DFT results

Calculations on Au on Si's site next to interstitial C in diamond cubic Si (Fd-3m) (charge -2, spin 1/2, about Cs symmetry, nucleus: Si with 4 Si at 2.30 to 2.36 Å, 3.35 Å from the atom with the most spin, mean of 2 alike) with PBEsol on HSE06 geometries (remark: another electronic state than HSE06's) yield a net spin on the atom (in its Voronoi cell) of 0.028 electrons.

Calculations on a defect pair of a missing C atom and Si on the C site in 4H-carborundum (4H polytype, charge +1, spin 1/2, on the quasi-cubic site of C and the quasi-cubic site of C, about C1 symmetry, nucleus: Si with 3 C at 1.84 to 1.88 Å, with the most spin) with PBEsol on HSE06 geometries yield a net spin on the atom (in its Voronoi cell) of 0.190 electrons.

With DD-PBE0 on HSE06 geometries, we obtain for a defect pair of a missing N atom and B at the Si position in beta-trisilicon tetranitride (P6<sub>3</sub>/m, #176) (charge +1, spin 1/2, on the N site with 3 Si at a mean 1.73 Å, about Cs symmetry, nucleus: Si with 4 N at 1.72 to 1.75 Å, 2.98 Å from the atom with the most spin, mean of 2 alike) (remark: this charge is never the stable one) a net spin on the atom (in its Voronoi cell) of 0.004 electrons.

With r²SCAN on HSE06 geometries, we obtain for a defect pair of a missing O atom and a missing Hf atom in o-hafnium dioxide (Pca2<sub>1</sub>, #29) (charge -3, spin 1/2, on the O site with 3 Hf at a mean 2.10 Å, about C1 symmetry, nucleus: Hf with 7 O at 2.04 to 2.27 Å, 3.52 Å from the atom with the most spin) (remark: the electron may be partly the host's own) a net spin on the atom (in its Voronoi cell) of 0.011 electrons.

With r²SCAN on HSE06 geometries, we obtain for Ga on Si's site next to interstitial H in α-quartz SiO2 (P3221) (charge +1, spin 1/2, about C1 symmetry, nucleus: Si with 4 O at 1.58 to 1.70 Å, 1.7 Å from the atom with the most spin) (remark: HSE06, which gave the structure, may spread the hole too far) a net spin on the atom (in its Voronoi cell) of -0.015 electrons.